{"formula": "orthorhombic TaSn2", "sg": "Fddd, orthorhombic", "xc": "DFT (r2SCAN)", "shear modulus of elasticity [GPa]": 53, "E [GPa]": 137}
{"formula": "tetragonal La2Rh4P3", "sg": "I-4m2, tetragonal", "xc": "DFT (r2SCAN)", "shear modulus of elasticity [GPa]": 64, "E [GPa]": 168}
{"formula": "Nb6RhAu", "sg": "Pm-3", "xc": "DFT (r2SCAN)", "shear modulus of elasticity [GPa]": 86, "E [GPa]": 225}
{"formula": "orthorhombic Co2MnGe", "sg": "Cmcm, orthorhombic", "xc": "DFT (r2SCAN)", "shear modulus of elasticity [GPa]": 103, "E [GPa]": 264}